[RPBE on r2SCAN geometries] Si (space group Fd-3m), primary knock-on silicon atom, primary knock-on atom with 4 bonds to Si, given 14.3 eV of kinetic energy along [-0.6 1 -0.49], 18° from head-on with a bonded neighbor, aimed 0.7 Å wide of the Si atom 2.2 Å ahead, one 144-atom simulation at 0 K (remark: not checked against measurements): potential energy over the perfect crystal's (at the trajectory's highest frame) = 10.58 eV
[r2SCAN molecular dynamics] Si3N4, primary knock-on nitrogen atom, beta-Si3N4, struck atom on a threefold rotation axis, 3 bonds to Si, box of 182 atoms at 0 K, initial kinetic energy 32.6 eV directed at approx. 3° to [11-20], 22° from the vector to a bonded atom, N atom 4.8 Å ahead and 0.2 Å off the recoil line, single simulation: potential energy over the perfect crystal's (at 2.66 fs) = 8.73 eV, potential energy over the perfect crystal's (at 3.75 fs) = 16.41 eV, potential energy over the perfect crystal's (at 5.65 fs) = 14.75 eV, potential energy over the perfect crystal's (at 8.23 fs) = 8.01 eV, potential energy over the perfect crystal's (at 11.82 fs) = 12.64 eV, potential energy over the perfect crystal's (at 18.07 fs) = 13.16 eV
[r2SCAN molecular dynamics] SiC (space group P6_3mc), primary knock-on carbon atom, one simulation of a 22.6 eV primary knock-on atom with 4 bonds to Si on one of the crystallographically distinct 4H sites, supercell of 192 atoms at 0 K, launched in the [-0.03 -0.97 1 0.8] direction, 57° from head-on to a bonded atom, along a line missing the silicon atom 4.1 Å ahead by 1.6 Å: potential energy over the perfect crystal's (at 24.24 fs) = 16.62 eV, potential energy over the perfect crystal's (at 37.08 fs) = 19.22 eV, potential energy over the perfect crystal's (at 54.68 fs) = 18.89 eV, potential energy over the perfect crystal's (at 82.63 fs) = 17.65 eV, potential energy over the perfect crystal's (at 121.73 fs) = 17.19 eV, potential energy over the perfect crystal's (at 182.28 fs) = 15.79 eV
[r2SCAN molecular dynamics] AlN (space group P6_3mc), primary knock-on aluminum atom, wurtzite, coordinated by 4 N, 192-atom supercell at 0 K, recoil direction about 3° from [11-20] and 33° from the direction to a bonded neighbor, impact parameter 0.2 Å with the Al atom 3.1 Å ahead, single trajectory at a recoil energy of 61.6 eV: potential energy over the perfect crystal's (at 35.64 fs) = 39.74 eV, potential energy over the perfect crystal's (at 53.53 fs) = 43.17 eV, potential energy over the perfect crystal's (at 80.51 fs) = 42.45 eV, potential energy over the perfect crystal's (at 120.18 fs) = 32.41 eV, potential energy over the perfect crystal's (at 179.93 fs) = 29.78 eV, potential energy over the perfect crystal's (at 269.91 fs) = 23.18 eV
[r2SCAN molecular dynamics] SiGe (space group F-43m), primary knock-on germanium atom, E_PKA = 27.1 eV, one run, T = 0 K, 144 atoms, CN = 4 (Si), initial velocity ≈3° off [110] and 33° off the PKA→bonded neighbor vector, impact parameter b = 0.2 Å to Ge 3.9 Å ahead: potential energy over the perfect crystal's (at 5.31 fs) = 1.36 eV, potential energy over the perfect crystal's (at 8.05 fs) = 3.09 eV, potential energy over the perfect crystal's (at 12.42 fs) = 5.74 eV, potential energy over the perfect crystal's (at 18.9 fs) = 5.73 eV, potential energy over the perfect crystal's (at 25.92 fs) = 7.36 eV, potential energy over the perfect crystal's (at 38.96 fs) = 12.62 eV
[RPBE on r2SCAN geometries] MgO (space group Fm-3m), recoiling O atom, bonded to 6 Mg, 184-atom cell at 0 K, kicked about 3° off [111], 53° from pointing at a bonded neighbour, on a line that passes 0.2 Å from the Mg atom 3.6 Å ahead, one trajectory after a recoil of 67.5 eV (remark: not checked against measurements): potential energy over the perfect crystal's (at the trajectory's highest frame) = 47.27 eV